Crystal & Symmetry & Method & Computed bandgap minus the depth of the self-trapped hole (STH) level [eV] \\
\hline
B₂K₃Nb₃O₁₂ & Pmc2₁ & derived from HSE06, and from the study of self-trapping (r²SCAN, with the carrier's self-interaction removed) & 1.95 \\
Al16O23 & P1 & derived from HSE06, and from the study of self-trapping (r²SCAN+rVV10, with the carrier's self-interaction removed) & 1.65 \\
Mg3NF3 & Pm-3m & derived from HSE06, and from the study of self-trapping (r²SCAN+rVV10, with the carrier's self-interaction removed) & 2.87 \\
AlF₃₁Mg₃OZn₁₂ & P1 & derived from HSE06, and from the study of self-trapping (r²SCAN+rVV10, with the carrier's self-interaction removed) & 1.65 \\
O₁₃Sr₅V₃ & P-6 & derived from HSE06, and from the study of self-trapping (r²SCAN+rVV10, with the carrier's self-interaction removed) & 1.58 \\
Ca₁₂O₂₅Te₄ & P1 & derived from HSE06, and from the study of self-trapping (r²SCAN, with the carrier's self-interaction removed) & 2.15 \\
Cs2GeCl4 & Pnma & derived from HSE06, and from the study of self-trapping (r²SCAN+rVV10, with the carrier's self-interaction removed) & 2.05 \\
Na2SO3 & P-3 & derived from HSE06, and from the study of self-trapping (r²SCAN, with the carrier's self-interaction removed) & 3.36 \\
LiLaTiO4 & P4/nmm & derived from HSE06, and from the study of self-trapping (r²SCAN, with the carrier's self-interaction removed) & 3.01 \\
B₇Nb₄O₂₄Rb₄Sb & P1 & derived from HSE06, and from the study of self-trapping (r²SCAN, with the carrier's self-interaction removed) & 2.03 \\